DFT results

According to r²SCAN ΔSCF on r²SCAN+rVV10 geometries, an O atom (in a molecule with no bond to the surface; bonded to P; accepting 2 H bonds from O) of intact adsorbed BuPO3H2 on SiO2(101) (α-cristobalite, single SiOH: 4.9 nm⁻²) (coverage 0.61 × 10¹⁴ cm⁻²) (remark: not checked against measurements) has a core-level O 1s binding-energy shift (relative to O bonded to P in gaseous BuPO3H2) of 0.20 eV, an initial-state part of the O 1s shift (relative to O bonded to P in gaseous BuPO3H2) of 1.08 eV and a final-state (screening) part of the O 1s shift (relative to O bonded to P in gaseous BuPO3H2) of -0.88 eV.
According to r2SCAN, an In atom (bonded to 5 O; to 4 O without the defect; 3.15 Å from the defect) at an O vacancy (charge +2; the missing O was bonded to 2 In and 2 Zn; nearest metals Zn at 2.3 Å, Zn at 3.1 Å, In at 3.1 Å and In at 3.2 Å) in low-density amorphous InGaZnO4 (5.24 g/cm³) (remark: such values missed their lab check, which had only other elements; a learned potential made the glass) has a ¹¹⁵In NQCC (C_Q) of 244 MHz and a quadrupole asymmetry parameter η of 0.58.